First-principles data

ωB97M-V//r²SCAN+rVV10 run on methylated amorphous SiO2 (a model of SiOCH), with 2.8 Si-CH3 and 1.4 OH per nm², reaction [C2H3O2]* + RuCp2 → C5H5* + [C2H3O2]Ru(C5H5) (RuCp2 = bis(cyclopentadienyl)ruthenium) at a full inhibitor layer of acetic acid (bound by AcOH + OH* → C2H3O2* + H2O; 0.7 per nm²), 1.45 nm² cell (remark: not checked against measurements; one patch of a glass that a learned potential made; the slab may have a lower form) finished: reaction energy (from the separated reactants to the separated products) = 2.85 eV
HSE06-D3(BJ)//r²SCAN+rVV10 run on amorphous MoO3, OH coverage 4.1 nm⁻² (native MoOx model), reaction O-H* + Hf(NMe2)4 → O-Hf(NMe2)3* + HNMe2 (Hf(NMe2)4 = tetrakis(dimethylamido)hafnium) at a full inhibitor layer of ethanol (bound by EtOH + OH* → C2H5O* + H2O; 3.4 per nm²), 1.46 nm² supercell (remark: not checked against measurements; a structure isn't fully relaxed; its electronic state is in doubt; may be too low, as electrons probably enter the slab's coarsely sampled conduction band; one patch of a glass that a learned potential made) finished: reaction energy (from the separated reactants to the adsorbed products) = -2.46 eV
HSE06-D3(BJ)//r²SCAN+rVV10 run on m-ZrO2(-111) hydroxylated with 4.5 bridging OH nm⁻², reaction [C2H3O2]* + MoO2Cl2 → Cl* + [C2H3O2]MoO2Cl* at a full inhibitor layer of acetic acid (bound by AcOH + OH* → C2H3O2* + H2O; 4.5 per nm²), less one molecule per cell,, 1.33 nm² supercell (remark: not checked against measurements; in the adsorbed product the ligand only bridges to the surface) finished: reaction energy (from the separated reactants to the adsorbed products) = -0.79 eV
rev-vdW-DF2//r²SCAN+rVV10 run on bare molybdenum(110), reaction MoO2(acac)2 → MoO2(acac)2* (between the inhibitors; MoO2(acac)2 = bis(acetylacetonato)dioxomolybdenum) at a full inhibitor layer of bis(dimethylamino)dimethylsilane (bound by SiMe2(NMe2)2 → SiC6H17N2* + ½ H2; 2.0 per nm²), 1.54 nm² supercell (remark: not checked against measurements; the inhibitors move aside, over an unknown barrier) finished: reaction energy (from the separated reactants to the adsorbed products) = -1.22 eV
optB88-vdW//rev-vdW-DF2 run on the reaction CCN* → C2* + N* on Ru(10-15) (remark: not checked against measurements) finished: reaction energy (each species adsorbed separately) = -0.89 eV
rev-vdW-DF2//r²SCAN+rVV10 run on bare TiN(100) slab, reaction [C4H9S]* + WCl5 → Cl* + [C4H9S]WCl4 at a full inhibitor layer of butanethiol (bound by BuSH → C4H9S* + ½ H2; 5.6 per nm²), less one molecule per cell,, 1.78 nm² supercell (remark: not checked against measurements; other bonds change too; the reference layer relaxed to a lower form) finished: reaction energy (from the separated reactants to the separated products) = 0.05 eV
rev-vdW-DF2 run on surface reaction CH2N_ads → HCN_ads + H_ads on tetragonal MoSi2(110) terminated by both Mo and Si atoms (remark: not checked against measurements) finished: reaction energy (each species adsorbed separately) = 0.31 eV
RPBE//rev-vdW-DF2 run on CH2CHCHCH* + O* → CH2CHCHC* + OH* on Rh(111) (remark: not checked against measurements) finished: reaction energy (each species adsorbed separately) = 0.17 eV
optB88-vdW//rev-vdW-DF2 run on reaction Co(iPr-dad)* → Co(CH3CH(CH3)NCHCNCH(CH3)CH3)* + H* on Co/Si-terminated CoSi(100), iPr-dad: 1,4-diisopropyl-1,4-diazabutadiene (remark: this method puts whole depositions too far uphill) finished: reaction energy (each species adsorbed separately) = 0.11 eV
rev-vdW-DF2 on r²SCAN+rVV10 geometries run on BPSG with an atomic ratio B:P:Si = 3:2:14 (modeled as Si28B6P4O75), reaction P-O + NH3 → P-NH2 + H-O of one molecule with one P-O bond, for one 1.56 Å bond taken as typical, with O (linking 1 P and 1 Si at 151°) displaced from the attacked P (4-fold coordinated by O) (remark: the same calculation in r2SCAN+rVV10 missed its lab check on reaction energies; the glass is a bond-switching model) finished: reaction energy (from the free gas and the empty glass, negative if favourable) = 0.08 eV
RPBE//r²SCAN+rVV10 run on (2×1) Si(100) with H on every dimer atom, one each, etch step (*Ge)2(*GeH)SiH + H(g) → (*Ge)2SiH2 + *GeH• (H• breaking the Si-Ge dimer bond, from the Si side; Ge in place of three of the site's Si neighbours), 1.18 nm² surface cell (remark: not checked against measurements) finished: reaction energy (from the separated reactants to the product) = -1.26 eV
rev-vdW-DF2 run on surface reaction TiBr4(ads) + AlCl2(ads) → AlBrCl2(ads) + TiBr3(ads) on Al-terminated Al3Ti(110) (remark: this method puts whole depositions too far uphill; the program warned about an electronic state) finished: reaction energy (each species adsorbed separately) = 0.05 eV
RPBE//r²SCAN+rVV10 run on adsorbate-free Ir(111), reaction Si2H6 → SiH3* + SiH3* (dissociative adsorption), 1.02 nm² surface cell (remark: not checked against measurements; other bonds change too) finished: reaction energy (from the separated reactants to the product) = -3.40 eV
r²SCAN+rVV10//rev-vdW-DF2 run on CH2NH_ads → CHNH_ads + H_ads on aluminum-terminated Al3Ta(110) (remark: not checked against measurements) finished: reaction energy (each species adsorbed separately) = 0.73 eV
RPBE//rev-vdW-DF2 run on bond scission in adsorbed Si2H6 to give 2 SiH3* on Cu(111) (remark: not checked against measurements; an adsorbate has partly split) finished: reaction energy (each species adsorbed separately) = -0.24 eV
optB88-vdW//rev-vdW-DF2 run on surface reaction SiF2I2* → SiF2I* + I* on the Si-terminated PtSi(011) surface (axes b < a < c) (remark: not checked against measurements) finished: reaction energy (each species adsorbed separately) = -1.47 eV
r²SCAN+rVV10 run on amorphous SiO2 with one OH group to six Si (modelled as Si36O75H6), reaction Si-O + NH3 → Si-NH2 + H-O of one molecule with one Si-O bond, at one 1.62 Å bond picked for a low product, with the attacked Si bonded to 4 O, and the leaving O to 2 Si at an angle of 152° to the bond (remark: this method missed its lab check on reaction energies; the glass is a bond-switching model) finished: reaction energy (from the free gas and the empty glass, negative if favourable) = -0.39 eV
r²SCAN+rVV10 run on bare C54-TiSi2(001), etch step XeF2(g) → 2 F (each on 1 Ti) + Xe (on 1 Ti) (XeF2 breaking its Xe-F bond), 1.57 nm² surface cell (remark: not checked against measurements; the surface is metastable, as it has a lower form) finished: reaction energy (from the separated reactants to the product) = -8.53 eV
r²SCAN+rVV10 run on amorphous Y2O3, reaction Y-O + H2O → Y-OH + H-O of one molecule with one Y-O bond, lowest found in a search over such bonds (remark: this method missed its lab check on reaction energies; a learned potential made the glass; the search is unsure in glasses with a metal; the attacked bond doesn't fully break) finished: reaction energy (from the free gas and the empty glass, negative if favourable) = -1.60 eV
HSE06-D3(BJ)//r²SCAN+rVV10 run on a-Si2N2O (NH2: 1.7 nm⁻², OH: 3.4 nm⁻², NH: 3.4 nm⁻²), reaction C3H9OSi* + H* → C3H10OSi at a full inhibitor layer of (dimethylamino)trimethylsilane (bound by SiMe3(NMe2) + H* → SiC3H9* + C2H7N; 2.5 per nm²), 1.18 nm² supercell (remark: r2SCAN+rVV10 missed its lab check on layers' densities and losses; its edge-sharing tetrahedra may be unusually reactive; one patch of a glass that a learned potential made; the slab has a lower form) finished: reaction energy (to the separated products) = 4.03 eV
HSE06-D3(BJ)//r²SCAN+rVV10 run on clean Ge(001)-(2×1) with its surface layer replaced by As, reaction 2 As (top layer) → As2(g) + a dimer vacancy (desorption of a group V dimer) at the two atoms of one dimer (bare As and bare As), 2.56 nm² surface cell (remark: not checked against measurements; for the first to leave a perfect terrace) finished: reaction energy (to the separated products) = 5.69 eV
rev-vdW-DF2 run on cyclo[CH(CH2CH3)CH2CH2CH2CH2](a) → cyclo[C(CH2CH3)CH2CH2CH2CH2](a) + H(a) step on a NiSi2(111) slab with Si termination (remark: not checked against measurements) finished: reaction energy (each species adsorbed separately) = -0.25 eV
ωB97M-V//r²SCAN+rVV10 run on amorphous Ta2O5 with 4.7 OH per nm², reaction O-H* + SiMe2(NMe2)2 → O-SiMe2(NMe2)* + HNMe2 (SiMe2(NMe2)2 = bis(dimethylamino)dimethylsilane), 1.27 nm² cell (remark: not checked against measurements; one patch of a glass that a learned potential made; the slab has a lower form) finished: reaction energy (from the separated reactants to the adsorbed products) = -2.00 eV, reaction energy (from the separated reactants to the separated products) = -1.19 eV, reaction energy (from the separated reactants to the separated products, with the surface annealed) = -1.62 eV, desorption energy of the gaseous product = 0.82 eV
optB88-vdW//r²SCAN+rVV10 run on a-Si3N4 with 4.3 NH2/nm² and 4.3 NH/nm², reaction [C5H7O2]* + Ru(dmbd)(CO)3 → [C5H7O2]Ru(dmbd)(CO)2* + CO (Ru(dmbd)(CO)3 = tricarbonyl(2,3-dimethylbutadiene)ruthenium) at a full inhibitor layer of acetylacetone (enol) (bound by Hacac + NH2* → C5H7O2* + NH3; 3.4 per nm²), 1.16 nm² supercell (remark: not checked against measurements; its edge-sharing tetrahedra may be unusually reactive; one patch of a glass that a learned potential made; the slab has a lower form) finished: reaction energy (from the separated reactants to the adsorbed products) = 0.28 eV, reaction energy (from the separated reactants to the separated products) = 0.57 eV
RPBE//rev-vdW-DF2 run on reaction (EtCp)* → cyclo[C(CHCH3)CHCHCHCH]* + H* on Al-terminated RuAl(100) (remark: not checked against measurements) finished: reaction energy (each species adsorbed separately) = -0.14 eV
RPBE//rev-vdW-DF2 run on dissociation of adsorbed CH3NH into adsorbed CH2NH and H on the Al/Ni-terminated NiAl(110) surface (remark: not checked against measurements) finished: reaction energy (each species adsorbed separately) = 0.64 eV
r²SCAN+rVV10 run on bare tungsten(110), reaction HfCp2Me2 → Hf(C5H5)2Me* + Me* (HfCp2Me2 = bis(cyclopentadienyl)dimethylhafnium) at a full inhibitor layer of trimethoxy(propyl)silane (bound by Si(nPr)(OMe)3 → SiC5H13O2* + CH2O* + ½ H2; 2.0 per nm²), 1.48 nm² supercell (remark: not checked against measurements; a product has no bond to the surface, and might desorb; the inhibitors move aside, over an unknown barrier) finished: reaction energy (from the separated reactants to the adsorbed products) = -0.23 eV
optB88-vdW//rev-vdW-DF2 run on the reaction Al(CH3)2Cl* + ScI3* → Al(CH3)2ClI* + ScI2* on Al/Sc-terminated Al3Sc(111) (remark: this method puts whole depositions too far uphill) finished: reaction energy (each species adsorbed separately) = 1.03 eV
rev-vdW-DF2 run on splitting of Al(CH3)3* into Al(CH3)2* and CH3* on the aluminum-terminated (001) face of theta-CuAl2 already bearing 2.2 acetylacetonate groups per square nanometer, 1.83 nm² cell, acac: acetylacetonate (remark: this method puts whole depositions too far uphill; the surface itself rearranges; the layer rearranges into a higher form than its reference, and a lower one may exist; the layer has a lower arrangement that the search missed) finished: reaction energy (each species adsorbed separately) = -0.57 eV
optB88-vdW//rev-vdW-DF2 run on reaction Ni(iPr-dad)2* → Ni(CH3CH(CH3)NCHCHNC(CH3)CH3)(iPr-dad)* + H* on Ni/Si-terminated NiSi(111) precovered with 13.0 Si per nm², 1.54 nm² cell, iPr-dad: 1,4-diisopropyl-1,4-diazabutadiene (remark: this method puts whole depositions too far uphill; the surface itself rearranges; the search may have missed a lower arrangement of the layer) finished: reaction energy (each species adsorbed separately) = -1.81 eV
rev-vdW-DF2 run on SiH2I2_ads → SiHI2_ads + H_ads on silicon-terminated NbSi2(10-12) (remark: not checked against measurements; an adsorbate has partly split) finished: reaction energy (each species adsorbed separately) = -0.19 eV
rev-vdW-DF2//r²SCAN+rVV10 run on a-Al2O3 with a surface OH coverage of 7.2 per nm², reaction MoF6 → MoF5* + F* at a full inhibitor layer of butylphosphonic acid (bound by BuPO3H2 + OH* → PC4H10O3* + H2O; 5.4 per nm²), less one molecule per cell,, 1.11 nm² supercell (remark: not checked against measurements; one patch of a glass that a learned potential made; the reference layer relaxed to a lower form; the slab has a lower form) finished: reaction energy (from the separated reactants to the adsorbed products) = -0.88 eV